Calculated properties

[r²SCAN] tetragonal Ba₂Zn₃In₄Sn (space group P4̄m2, no. 115): formation energy = -0.42 eV/atom
[r²SCAN] orthorhombic Pt₆Cu₅Si (space group Immm, no. 71): ρλ along the worst axis = 12.3 ×10⁻¹⁶ Ω m²
[r2SCAN+U] triclinic MgV₂O₂F₆ (space group P1, no. 1): N_v at 300 K = 2e+21 cm⁻³, splitting between the top valence band and the next same-spin band = 0.08 eV, energy separation between the spin-up and spin-down valence-band maxima = 2.13 eV
[r²SCAN] Y3Pd4As4 (space group Immm): imaginary part of the interband dielectric function at 3 eV = 14, imaginary part of the interband dielectric function at 5 eV = 7.7
[r2SCAN+rVV10 shifted to the HSE06 gap] trigonal SrCaMgBr₆ (space group P3̄1c, no. 163): refractive index perpendicular to the c axis at 589 nm = 1.82, refractive index for 589 nm light polarised parallel to the c-axis = 1.80
[r2SCAN+rVV10] orthorhombic AgScUSe₄ (space group Imma, no. 74): m_e* = 5.20 mₑ
[r²SCAN] orthorhombic SrEuSi (space group Pnma, no. 62): V_zz(Sr) = 2.92 ×10²¹ V/m², η_Q(Sr) = 0.55, abs(C_Q) for Sr = 21.5 MHz, highest Sr NQR frequency = 3.49 MHz, V_zz(Eu) = 5.39 ×10²¹ V/m², η_Q(Eu) = 0.27
[r²SCAN] orthorhombic Pb₂Pa₂O₇ (space group Cmmm, no. 65): lead 6s occupation number per atom = 1.8, Pb 6s-band center vs. VBM (occupied states) = -5.52 eV, lead 6p occupation number per atom = 0.9, Pb 6p-band center vs. VBM (occupied states) = -3.33 eV, protactinium 6d occupation number per atom = 1.5, Pa 6d-band center vs. VBM (occupied states) = -3.63 eV